Computed values

CsRbH4P2O8 (Pm) was studied in HSE06 (remark: doubtful: it includes the strain energy of another functional's geometry), where its energy of mixing from RbH2PO4 and CsH2PO4 in the P21/m structure equals 1.966 meV/atom.